RPBE//rev-vdW-DF2 predicts that the reaction CH3CH(CH3)OH* → CH3C(CH3)OH* + H* on Ru(0001) precovered with 1.3 hfac per nm² (1.59 nm² cell, hfac: hexafluoroacetylacetonate) has a reaction barrier measured from the adsorbed reactant of 1.28 eV. rev-vdW-DF2 predicts that the reaction Rh(C2H4)2(Cp)* → Rh(C2H4)2* + (Cp)* on Rh(100) (remark: this method missed its lab check; an adsorbate's ring lies on the surface, and has nearly left its metal; the barrier may be too low, as DFT didn't follow the whole path) has a reaction barrier measured from the adsorbed reactant of 0.21 eV. r2SCAN+rVV10//rev-vdW-DF2 gives the reaction Co(iPr-amd)2* → Co(CH3CH(CH3)NC(CH3)NC(CH3)CH3)(iPr-amd)* + H* on Co/Si-terminated CoSi(100) precovered with 14.1 Si per nm² (1.56 nm² cell, iPr-amd: N,N'-diisopropylacetamidinate) (remark: the same calculation in rev-vdW-DF2 missed its lab check on clean surfaces' barriers; the surface itself rearranges; DFT didn't follow the whole path; the slab's lower magnetic state isn't used; may be bound too weakly, as this method favours another spin) a reaction barrier measured from the adsorbed reactant of 1.49 eV and an ETS − E(gas-phase reactant) of -0.19 eV. rev-vdW-DF2 predicts that H loss from adsorbed AlH(CH3)2 to give Al(CH3)2* and H* on the Al/Sc termination of Al3Sc(111) after preadsorption of 8.6 Br atoms nm⁻² (simulation cell of 1.16 nm² in the surface plane) (remark: this method missed its lab check on clean surfaces' barriers; the saddle has no imaginary mode on a rigid slab) has a reaction barrier measured from the adsorbed reactant of 0.00 eV. r2SCAN+rVV10//rev-vdW-DF2 gives Nb(CH3)3Cl2* → Nb(CH2)(CH3)2Cl2* + H* on Cl-precovered, Si-terminated NbSi2(10-12) (7.8 Cl/nm²) (simulation cell of 1.53 nm² in the surface plane) (remark: the same calculation in rev-vdW-DF2 missed its lab check on clean surfaces' barriers; the surface itself rearranges; an adsorbed state may be short-lived; the layer has a lower arrangement that the search missed; the layer rearranges into a higher form than its reference, and a lower one may exist) a reaction barrier measured from the adsorbed reactant of 1.87 eV. rev-vdW-DF2 predicts that the elementary step SiCl4* → SiCl3* + Cl* on tetragonal MoSi2(112) (Si termination) with N(CH3)2 pre-adsorbed at 4.0 per nm² (simulation cell of 1.24 nm² in the surface plane) (remark: this method missed its lab check on clean surfaces' barriers; the barrier may be too low, as DFT didn't follow the whole path) has a reaction barrier measured from the adsorbed reactant of 0.89 eV and an ETS − E(gas-phase reactant) of 0.52 eV. RPBE//rev-vdW-DF2 gives the reaction Ni(dmap)2* → Ni(dmap)* + dmap* on Al/Ni-terminated NiAl(110) precovered with 21.9 Ni per nm² (1.64 nm² cell, dmap: 1-dimethylamino-2-propoxide) (remark: may include the slab's own magnetism; the program warned about an electronic state; DFT didn't follow the whole path) a reaction barrier measured from the adsorbed reactant of 0.07 eV and an ETS − E(gas-phase reactant) of -0.44 eV. optB88-vdW//rev-vdW-DF2 predicts that the reaction EtCpH* → (EtCp)* + H* on Ni/Si-terminated NiSi(111) precovered with 1.9 (EtCp) per nm² (1.54 nm² cell, EtCpH: 1-ethylcyclopentadiene) (remark: the same calculation in rev-vdW-DF2 missed its lab check on clean surfaces' barriers) has a reaction barrier measured from the adsorbed reactant of 0.57 eV and an activation energy of the reverse reaction from the separately adsorbed products of 1.23 eV.